DFT results

Q: What does HSE03 give for a substitutional thallium impurity at the aluminum site (7-fold site) in intermetallic SrZn2Al5 (space group Immm, #71) (1 in 20)?
A: The density of states within about 0.4 eV of the Fermi energy is 0.241 states/eV per atom.

Task: estimate the HSE06 hybrid DFT result for a substitutional niobium impurity at the titanium site in AlB2-type titanium diboride (space group P6/mmm, #191) (12.5% Nb).
Answer: density of states within about 0.4 eV of the Fermi energy 0.145 states/eV per atom

Q: What does mBEEF give for lanthanum gold arsenide (LaAuAs) (space group P63/mmc, #194)?
A: The density of states within about 0.4 eV of the Fermi energy is 0.628 states/eV per atom.

Q: What does r2SCAN meta-GGA give for Pb substituting for Sn in CrSnO2 (space group P63/mmc) (1 in 8)?
A: The density of states within about 0.4 eV of the Fermi energy is 0.122 states/eV per atom, the electron spin polarization in an energy window around E_F is 9.54 %, the total spin magnetic moment of the cell is 23.84 μ_B and the largest single-site spin moment (m_max) is 2.632 μ_B.

Q: What does HSE06 hybrid DFT give for neutral nickel on the iridium site (next to 12 Ir) in intermetallic Ir3Ni (space group P4/mmm, #123) (32-atom cell)?
A: The density of states within about 0.4 eV of the Fermi energy is 0.731 states/eV per atom.

Q: What does HSE06 hybrid DFT give for a substitutional antimony impurity at the niobium site in intermetallic NbRh3 (space group Pm-3m, #221) (25% Sb)?
A: The density of states within about 0.4 eV of the Fermi energy is 0.430 states/eV per atom.

Task: estimate the GAM result for titanium zinc nitride (Ti3Zn3N) (space group Fd-3m, #227).
Answer: density of states within about 0.4 eV of the Fermi energy 0.728 states/eV per atom

Task: estimate the MS-B86bl result for a substitutional tantalum impurity at the niobium site (next to 6 Nb, 5 Si and 4 Ti) in titanium niobium silicide (Ti5Nb5Si6) (space group Amm2, #38) (1 in 10).
Answer: density of states within about 0.4 eV of the Fermi energy 0.758 states/eV per atom

Q: What does DFT-LDA give for Sn substituting for Sb in Cu3SbTe4 (space group Pmn21) (1 in 4)?
A: The density of states within about 0.4 eV of the Fermi energy is 0.410 states/eV per atom.

Q: What does DFT (PBEsol) give for sodium silver thallium sulfide (NaAg2Tl3S6) (space group C2/m, #12)?
A: The density of states within about 0.4 eV of the Fermi energy is 0.314 states/eV per atom, the arithmetic mean of the Voigt and Reuss shear moduli is 24.04 GPa, the Hill Young's modulus E_H is 63.30 GPa, the highest phonon frequency at q = 0 for the cell used in the calculation is 256.5 cm⁻¹, the mixing energy relative to AgTlS2 and NaTlS2 in the R-3m structure is 11.68 meV atom⁻¹ and the ν_H is 0.317.

Q: What does r2SCAN meta-GGA give for a substitutional nickel impurity at the gold site (4-fold site) in intermetallic BaAu2GaAl (space group Cmme, #67) (1 in 12)?
A: The density of states within about 0.4 eV of the Fermi energy is 0.526 states/eV per atom.

Q: What does DFT-LDA give for intermetallic Ag6ZnGa (space group P4/mmm, #123)?
A: The density of states within about 0.4 eV of the Fermi energy is 0.294 states/eV per atom.